1. α-cristobalite SiO2(101) surface with 4.9 single silanol groups per nm², band of the bend of OH bonded to Si (mixed with the Si-O stretch of OH bonded to Si; 2 modes per cell) at the reacting site before the step O-SiMe3* + InMe3 → O-InMe2* + SiMe4 (earlier: SiMe3(NMe2) binds at O-H and loses NMe2 as HNMe2), in-plane cell area of 1.6 nm²: r²SCAN+rVV10 (remark: such values missed their lab check in r2SCAN+rVV10) intensity-weighted band centre (harmonic) 900 cm-1